Simulation summary

| compound | symmetry | functional | remark | E_mix (ref. Ag2ZnSiO4 and Ag2ZnSiS4, both Pc) [meV per atom] |
|---|---|---|---|---|
| Ag4Zn2Si2S7O | P1 | PBEsol | - | 14.69 |
| Ag2ZnSiSO3 | Pc | LDA | doubtful: it includes the strain energy of another functional's geometry | 3.269 |